Simulation summary

NiClI (R3m), sheet, 2 layers by PBE+D3(BJ) → energy of cleavage 0.3 J m⁻²
c-boron nitride, (110) surface plane, 12.7 Å film by PBE0@PBE → CBM depth below vacuum 3.3 eV [measured: BN (cubic, F-43m): electron affinity = -0.3 eV]
monoclinic ordered Sn<sub>0.25</sub>Si<sub>0.75</sub>O<sub>2</sub> (C2) by r2SCAN meta-GGA → G<sub>H</sub> 25.23 GPa, Young's modulus E in the Hill approximation 46.39 GPa
LaLuO3 (P3m1), (11-20) surface, 5.6 Å film by DFT (PBEsol) → CBM depth below vacuum 1.4 eV
delafossite PdCoO2 (R-3m), (11-20) surface, 8.6 Å film by DFT (PBE) → mean distance to the closest neighbouring atom 1.906 Å, film thickness t from the outermost nuclear positions 7.125 Å, shortest interatomic distance 1.847 Å
hexagonal Ba<sub>2</sub>Ag<sub>2</sub>CS (P-6m2), (11-20) surface plane, 4.3 Å film by DFT (PBEsol) → mean distance to the closest neighbouring atom 2.343 Å, film thickness t from the outermost nuclear positions 3.205 Å, shortest interatomic distance 1.964 Å
W2MoS4Se2, Fe substituting for W (next to 6 S) in a sheet, 16.7% Fe by r2SCAN meta-GGA → vertical distance between the top and bottom atoms 3.396 Å, mean dopant–neighbour distance over the 6 closest atoms 2.305 Å, relative change in area per atom 0.005 %
SnSi3Ge4 (Pmm2) by DFT (PBEsol) → unit-cell parameter a 4.012 Å, b-axis lattice constant 8.036 Å, lattice constant c 5.663 Å